Simulation summary

(10-10)-oriented CaMgPt2Al2 surface in P-3m1, no. 164, film 7.6 angstroms in thickness; MS-B86bl (remark: doubtful: it includes the strain energy of another functional's geometry); E_surf: 1.60 J/m^2
Ti4Ru in R-3m, (11-20) surface, 8.8 Å film; vdW-DF-cx (remark: doubtful: it includes the strain energy of another functional's geometry); E_surf: 2.35 J/m^2
(100)-oriented disilver selenide surface in Pnma, no. 62, film 10.5 angstroms in thickness; LDA (remark: doubtful: it includes the strain energy of another functional's geometry); E_surf: 0.42 J/m^2
(110)-oriented Tl4ZrTe4 surface in C2/m, no. 12, film 8.1 angstroms in thickness; MACE-MPA-0 (machine-learned potential); E_surf: 0.20 J/m^2
(101)-oriented Sm2BiO2 surface in I4/mmm, no. 139, film 3.8 angstroms in thickness; GGA-PBEsol; E_surf: 0.80 J/m^2
(101)-oriented Ba2La4As3N2 surface in I4/mmm, no. 139, film 9.5 angstroms in thickness; PET-MAD-S 1.6 (machine-learned potential); E_surf: 0.72 J/m^2
(110)-oriented TiSiC2 surface in Pmc21, no. 26, film 11.4 angstroms in thickness; r²SCAN; E_surf: 1.96 J/m^2
(101)-oriented Ta3Mo2Fe surface in P4/mmm, no. 123, film 9.0 angstroms in thickness; HISS (remark: doubtful: it includes the strain energy of another functional's geometry); E_surf: 3.13 J/m^2
(110)-oriented BaSrSi surface in F-43m, no. 216, film 8.2 angstroms in thickness; LDA; E_surf: 0.71 J/m^2
(001)-oriented dilithium peroxide surface in Pnma, no. 62, film 12.3 angstroms in thickness; r²SCAN; E_surf: 1.04 J/m^2
(110)-oriented Sc5ZrIn4 surface in P4/mmm, no. 123, film 7.0 angstroms in thickness; HSE (remark: doubtful: it includes the strain energy of another functional's geometry); E_surf: 1.14 J/m^2
(11-20)-oriented TiTaW surface in P3m1, no. 156, film 11.3 angstroms in thickness; HSE (remark: doubtful: it includes the strain energy of another functional's geometry); E_surf: 2.71 J/m^2